Calculated properties

With r²SCAN+rVV10, we obtain for CaLa2MgO (space group P4/mmm) a mean Bader atomic volume of calcium of 16.3 Å³, a mean Bader atomic volume of lanthanum of 31.1 Å³, a mean Bader atomic volume of magnesium of 36.3 Å³ and a mean Bader atomic volume of oxygen of 14.2 Å³.